DFT results

| Compound | Symmetry | Case | Theory | Remark | Result |
|---|---|---|---|---|---|
| intermetallic FePtPdNi | Pmmm | +2.4% (100) biaxial strain | EAM (force field) | - | strain-induced change in total energy 2.794 meV/atom; average in-plane stress (tensile positive) 1.049 GPa |
| CeNO4 | I41/amd | - | DFT (PBE) | - | mean atomic volume 12.2 Å3/atom |
| C15 ScAl2 | Fd-3m | at 6 GPa | r2SCAN meta-GGA | - | mean atomic volume 17.0 Å3/atom |
| CoNi3Ge2Si2 | Pmm2 | - | r2SCAN meta-GGA | - | DOS within ~0.4 eV of E_F 0.341 states/eV per atom |
| RbAgO (rubidium silver oxide) | I4/mmm | -1% (001) biaxial strain | r2SCAN meta-GGA | - | calculated E_g^dir 1.907 eV |
| Sb2AsPO10 | C2 | uniaxially strained by -1.5% along [001] | DFT (PBE) | - | distance from arsenic to the furthest atom in its first coordination sphere 1.718 Å; average transverse strain 0.111 % |
| CuAu-ordered InGaP2 | P-4m2 | +0.75% uniaxial strain along [110] | DFT (PBEsol) | - | average transverse strain -0.246 % |
| Cd3Ga2SiO8 | Cm | - | DFT-LDA | - | calculated E_gap 0.77 eV |
| TiTaSi2 (titanium tantalum silicide) | P-6m2 | - | DFT (PBE) | - | lowest zone-centre optic mode frequency (negative when imaginary) 132.1 cm⁻¹ |
| Na2Zn2CSe | P4mm | - | DFT (PBEsol) | - | lattice parameter a 3.831 Å; volumetric mass density 4.298 g/cm^3; mean NN distance 2.444 Å; shortest Na–neighbor distance in the first coordination shell 2.820 Å |
| PbPS3 | - | nanosheet | PET-OMAD-S (machine-learned potential) | - | average in-plane Young's modulus Y_2D 15.37 N/m |
| TiSTe | - | sheet | DFT (PBEsol) | doubtful | DOS within ~0.2 eV of E_F 0.368 states/eV per atom |
| CdPbSSe | P3m1 | - | r2SCAN meta-GGA | - | calculated E_g^dir 1.886 eV |
| ordered Ge0.25Si0.75O2 | C2 | - | PBE0@PBE | - | calculated E_g^dir 7.517 eV |
| ordered MgS0.5Se0.5 | P3m1 | - | MACE-MPA-0 (machine-learned potential) | - | formation energy from the elements -1.33 eV per atom |
| intermetallic CoNiSn2 | P4/mmm | - | DFT (PBE) | - | volumetric mass density 9.209 g/cm^3; mean NN distance 2.746 Å; lattice parameter a 3.170 Å; unit-cell edge length c 6.371 Å; ⟨d⟩ from the Sn site to its 14 NNs 2.932 Å |